DFT results

formula, symmetry, functional, volume [A^3/atom]
monoclinic Tb2MgTiO6, #14, r²SCAN, 11